Within r²SCAN, the Hf–F complex (Hf(Si)–Fᵢ) in quartz (silica) (#154) (net charge -1 e) is found to have a Bader charge of O (one atom 3.1 Å from the defect's centre) of -1.62 e, a Bader charge of O (mean over 2 atoms 3.2 Å from the defect's centre) of -1.62 e, a Bader charge of Si (one atom 3.3 Å from the defect's centre) of 3.24 e, a Bader charge of O (one atom 3.4 Å from the defect's centre) of -1.61 e, a Bader charge of O (one atom 3.7 Å from the defect's centre) of -1.61 e and a Bader charge of Si (one atom 3.9 Å from the defect's centre) of 3.22 e.